Task: estimate the PBE result for NbN on nitride planes Al·Al·Al·Ga·Al·Al·Ga·Al·Al·Ga·Al on GaN at −0.5% strain, In in channel plane 4 (remark: planes in order from the GaN).
Answer: sheet density 15.7 10¹²/cm², least buckling of a nitride plane 0.58 Å, depth of the electron gas 8.02 Å and subband splitting 1.03 eV

Q: What does PBE bands corrected to HSE06 with PBE electron-phonon scattering, in energy-diffusion and device equations give for 20 µm of 2H-C, doped to 4e15 cm⁻³?
A: The breakdown voltage is 3650 V.